Calculated properties

formula, symmetry, theory, computed band gap [eV]
Hf2TiS6, C2/m, LDA, 0.38